Simulation summary

Q: What does DFT-r2SCAN give for an O atom (bonded to 2 In and 1 Zn; 2.68 Å from the defect) at interstitial H (charge -1; as H on metal; nearest metals Zn at 1.6 Å, Zn at 1.7 Å, In at 3.2 Å, In at 3.2 Å and Ga at 3.3 Å) in InGaZnO$_{4}$ in the amorphous phase (remark: not checked against measurements; a learned potential made the glass; usually not the lowest form at this charge; without the cell's charged background, about 0.2 eV higher per unit of positive charge; with the core hole its sign may differ)?
A: The O 1s binding energy shift in the initial-state approximation, relative to the O mean in the pristine film is -0.23 eV and the initial-state ΔBE(O 1s) vs. the same atom without the defect is 0.04 eV.